First-principles data

When Mn₉SiGe₂ in #164 is calculated with DFT (r2SCAN), the Poisson's ratio (Hill average) is 0.208, the longitudinal speed of sound in a polycrystal is 5.658 km/s, the transverse speed of sound in a polycrystal is 3.436 km/s and the elastic Debye temperature is 477.6 K. When the Ba₃Sn₂ (100) surface in #96 (9.8 Å film) is calculated with DFT (PBEsol), the surface energy is 0.60 J/m2.